[hybrid DFT (HSE06)] Pd2Ga2Al, slab cut parallel to the (10-10) plane, about 11 Å thick (on the ordered crystal's own axes), with Zn for the outermost Ga: density of states within about 0.2 eV of the Fermi level = 0.350 states/eV per atom
[DFT (r2SCAN)] Ba2InO4 [I4/mmm, #139], (001)-oriented surface, 19.8 Å film: density of states within about 0.2 eV of the Fermi level = 1.111 states/eV per atom
[BEEF-vdW] tetragonal GeP [I4mm, #107], (110)-oriented surface, 5.0 Å film (remark: doubtful): density of states within about 0.2 eV of the Fermi level = 0.476 states/eV per atom
[DFT-LDA] Hf2TiNi [P4/mmm], (110) surface, 8.8 Å film: density of states within about 0.2 eV of the Fermi level = 1.298 states/eV per atom
[DFT (PBEsol)] Ti2Cu3Al [Cmmm, #65]: density of states within about 0.2 eV of the Fermi level = 0.779 states/eV per atom, spin polarisation near the Fermi level = 7.89 %, largest spin moment on one atom = 0.432 μB
[DFT (PBEsol)] α-RhBi2, (001)-oriented surface, 12.3 Å film: density of states within about 0.2 eV of the Fermi level = 0.501 states/eV per atom
[MVS] CaIrSn3 [I4mm, #107], (100)-oriented surface, 7.1 Å film (remark: doubtful: the cells may differ in a second way, such as a distortion that only some of them made, so their differences needn't come from the stated change): density of states within about 0.2 eV of the Fermi level = 0.465 states/eV per atom
[DFT (PBEsol)] ZrPd2In [P4/mmm, #123], (110)-oriented surface, 9.6 Å film: density of states within about 0.2 eV of the Fermi level = 0.682 states/eV per atom
[DFT-LDA] SrCoSi [P4/nmm, #129]: density of states within about 0.2 eV of the Fermi level = 0.605 states/eV per atom
[r2SCAN+rVV10] TaNi4P2 [P4_2/mnm, #136], (001)-oriented surface, 3.5 Å film: density of states within about 0.2 eV of the Fermi level = 0.795 states/eV per atom
[HSEsol] Y2Sc2CSb2 [I4/mmm]: density of states within about 0.2 eV of the Fermi level = 0.774 states/eV per atom
[DFT (PBEsol)] Zr2ZnN [Cmcm], (001) surface, 4.4 Å film: density of states within about 0.2 eV of the Fermi level = 0.678 states/eV per atom